HSE gives Zr-site Si in m-ZrO₂ (ground-state configuration in each charge state) (remark: the supercell may bias an open shell's anisotropy; it may have changed its form; not checked against measurements) a (+1/0) charge transition level above the VBM at -2% biaxial strain in the (001) plane of 0.964 eV.
r²SCAN gives an O vacancy in amorphous In-Ga oxide (In:Ga = 3:1) (180-atom sample no. 4) (remark: a learned potential made the glass; not checked against measurements; corrected for the glass's own relaxation; a lower path may be missing) a migration energy for long-range transport measured from the global-minimum site, charge state +2 of 1.30 eV.
HSE06 on r2SCAN geometries gives an O atom (bonded to 2 In, 1 Ga and 1 Zn; 3.25 Å from the defect) at an O vacancy (charge +2; the missing O was bonded to 2 In, 1 Ga and 1 Zn; nearest metals In at 2.2 Å, Ga at 2.3 Å, In at 2.3 Å, Zn at 2.9 Å and Zn at 3.4 Å) in a-InGaZnO (In:Ga:Zn = 2:1:3) (remark: such values missed their lab check; a learned potential made the glass; includes a lasting rearrangement of the glass) a nuclear quadrupole coupling constant C_Q of ¹⁷O of 1.81 MHz.
GGA-PBEsol predicts that the band of the bend of OH bonded to Si (the highest in wavenumber of 4 such; one mode per cell) at the reacting site before the step O-H* + HfCl4 → O-HfCl3* + HCl on a-SiO₂ terminated by OH at an areal density of 4.1 nm⁻² (A_cell = 1.5 nm²) (remark: not checked against measurements; one small patch, and a learned potential made the glass; rough, from few k-points) has an infrared intensity per cell, sum of the two in-plane polarizations of 180 km/mol.